DFT results

With GGA-PBE, we obtain for Ca2CdGe (space group Fmmm) (-1% uniaxial strain along [001]) a theoretical Eg of 0.00 eV.
Calculations on TaCuAl (space group Cmmm, orthorhombic) with GGA-PBEsol yield a crystal density of 10.26 g/cm3, a mean nearest-neighbour distance of 2.730 angstrom, a unit-cell edge length a of 3.837 angstrom, a unit-cell parameter b of 11.79 angstrom, a lattice parameter c of 3.886 angstrom and a mean bond length between the Cu site and its 12 nearest neighbours of 2.749 angstrom.
Calculations on WTiO4 (space group Cmmm, orthorhombic) (+2.25% uniaxial strain along [001]) with LDA yield a cell volume per atom of 10.6 Å3/atom.
With MACE-MPA-0 (machine-learned potential), we obtain for ZrZn2In (space group P4/mmm, tetragonal) an enthalpy of formation of -0.30 eV atom⁻¹.
With LAK, we obtain for tantalum(V) oxide (space group Cm, monoclinic) a theoretical Eg of 3.82 eV. In the lab, Ta2O5 (phase not stated) shows a band gap of 4.0 eV (approximate).
Calculations on spinel ZnCr2Se4 with GGA-PBE yield a highest spin moment of any atom of 2.848 μB. When ZnCr2Se4 (Fd-3m) is measured, the ordered moment is 3 μB (for Cr, 4.2 K).
With TPSS, we obtain for HfPtSe3Te (space group P3m1, trigonal) (remark: doubtful: it includes the strain energy of another functional's geometry) an enthalpy of formation of -0.82 eV atom⁻¹.
With GGA-PBEsol, we obtain for orthorhombic-I hafnium dioxide (space group Pbca, orthorhombic) an E − E(Pca21) of -12.47 meV per atom.
Calculations on CrPd3 (space group R-3m) (on the lattice of CrNi3) with vdW-DF yield a D(E) averaged from about 0.2 eV below to about 0.2 eV above EF of 0.884 states/eV per atom and an avg. Fermi velocity vF of 4.363 10⁵ m/s.
Calculations on IrNiSi2 (space group Pmn2_1, orthorhombic) with r2SCAN+rVV10 yield a cell volume per atom of 13.2 Å3/atom.
With PET-OMat-S (machine-learned potential), we obtain for InAlN2 (space group R-3m, rhombohedral) (on the lattice of ScAlN2) a bulk elastic modulus of 271 GPa.
Calculations on LaYAl2O6 (space group P-3m1, trigonal) with GGA-PBEsol yield a Debye temperature from elastic constants of 512.1 K.
With GGA-PBE, we obtain for Ta4NbN5 (space group P-6m2, hexagonal) a D(E) averaged from about 0.2 eV below to about 0.2 eV above EF of 0.042 states/eV per atom.
With PBE0@PBE, we obtain for YGaN2 (space group R-3m) a theoretical smallest direct gap of 3.717 eV.
With PET-OMAD-S+D3(BJ) (machine-learned potential), we obtain for In4Se3S (space group P3m1, trigonal) an enthalpy of formation of -0.46 eV atom⁻¹.
With GGA-PBEsol, we obtain for Ge2N2O (space group Cmc2_1, orthorhombic) (+3% uniaxial strain along [010], other dimensions held) a mean nearest-neighbour distance of 1.806 angstrom, a shortest N–neighbor distance in the first coordination shell of 1.840 angstrom and a distance from N to its farthest first-shell neighbor of 1.858 angstrom.
Calculations on RuCo2NiSi8 (space group C2/m, monoclinic) (+0.5% biaxial strain in the (010) plane) with GGA-PBE yield a unit-cell edge length a of 12.92 angstrom, a unit-cell parameter b of 3.803 angstrom, a lattice parameter c of 6.716 angstrom, a crystal density of 5.128 g/cm3, a mean nearest-neighbour distance of 2.329 angstrom and a shortest Ru–neighbor distance in the first coordination shell of 2.428 angstrom.
With rSCAN, we obtain for TiNbCN (space group R3m) a D(E) averaged from about 0.2 eV below to about 0.2 eV above EF of 0.339 states/eV per atom and an avg. Fermi velocity vF of 6.321 10⁵ m/s.
Calculations on a sheet of SnGeSb4Te8 (+1.6% uniaxial strain in its plane, at right angles to a shortest lattice vector) with PBE+D3(BJ) (remark: doubtful) yield an electron affinity χ of 4.76 eV.
Calculations on AlB3N4 (space group P-6m2) with PBE+D3(BJ) yield a unit-cell edge length a of 2.706 angstrom, a lattice parameter c of 13.03 angstrom, a crystal density of 2.320 g/cm3 and a mean nearest-neighbour distance of 1.563 angstrom.
With rev-vdW-DF2, we obtain for MnP-type iron monoarsenide (space group Pnma, orthorhombic) an enthalpy of formation of -0.25 eV atom⁻¹. Experimentally, FeAs (Pnma) has a formation enthalpy of -43.51 kJ/mol (westerveldite, 298.15 K).
With vdW-DF-cx, we obtain for Ge6SSe2Te3 (space group C2/m, monoclinic) an enthalpy of formation of -0.21 eV atom⁻¹.
Calculations on AlBP2 (space group P-3m1, trigonal) with r2SCAN+D3(BJ) yield a D(E) averaged from about 0.2 eV below to about 0.2 eV above EF of 0.300 states/eV per atom.
With rev-vdW-DF2, we obtain for Lu4Ti3O12 (space group R-3, rhombohedral) (at 4 GPa) a theoretical Eg of 2.67 eV.
Calculations on Li2CdGe (space group Fm-3m, cubic) with PET-OMat-S (machine-learned potential) (remark: without LO-TO splitting) yield a highest optical phonon frequency at Γ of 313 cm⁻¹.
Calculations on Pt2Ir2SiGe3 (space group Pm, monoclinic) with PET-OMat-S (machine-learned potential) yield an enthalpy of formation of -0.49 eV atom⁻¹.
With GGA-PBEsol, we obtain for FePt2Cu (space group Pmmm, orthorhombic) (+1% uniaxial strain along [010]) a D(E) averaged from about 0.4 eV below to about 0.4 eV above EF of 0.736 states/eV per atom, a highest spin moment of any atom of 3.076 μB, an E(ε) − E(0) of 0.690 meV per atom and a tension-positive uniaxial stress of 1.662 GPa.
With MACE-MPA-0 (machine-learned potential), we obtain for Sr6GaN5 (space group P6_3/mcm, hexagonal) a bulk elastic modulus of 60 GPa.
With GGA-PBEsol, we obtain for Mg3Al2O6 (space group R3m, rhombohedral) (at 12 GPa) a cell volume per atom of 9.8 Å3/atom.
With GGA-PBEsol, we obtain for Ga2AlSb3 (space group C2/m, monoclinic) (-2% biaxial strain in the (001) plane) a D(E) averaged from about 0.2 eV below to about 0.2 eV above EF of 0.357 states/eV per atom, an E(ε) − E(0) of 8.455 meV per atom and a half-trace of the in-plane stress tensor (compression negative) of -2.936 GPa.
Calculations on BaPbSn2O6 (space group P4_2/mcm, tetragonal) with SevenNet-0 (machine-learned potential) yield an enthalpy of formation of -1.82 eV atom⁻¹.
Calculations on ScCu2GaO4 (space group C2/m) with SevenNet-l3i5+D3(BJ) (machine-learned potential) yield a cell volume per atom of 11.9 Å3/atom.